cubic PbTiO3 (Pm-3m, no. 221)
functional: WC
hole conductivity effective mass (directional harmonic mean): 0.401 m_e